Simulation summary

| Compound | System | Theory | Remark | Core-level As 3d binding-energy shift (relative to the perfect crystal) [eV] |
|---|---|---|---|---|
| CuAu-I ordered In<sub>0.5</sub>Ga<sub>0.5</sub>As | substitutional Sb on the Ga site, In and Ga in alternate (001) planes (the real alloy is mostly random), charge +2, atom: As with 1 Ga at 2.53 Å, 1 Sb at 2.63 Å and 2 In at 2.67 Å, 2.6 Å from the defect | HSE06 ΔSCF on r2SCAN geometries | such values missed their lab check; one k-point can split like atoms by about 0.3 eV | 0.98 |